DFT results

rMS-RPBEl run on Cr6SiZn in #123 (remark: doubtful) finished: average volume per atom = 12.6 Å³ per atom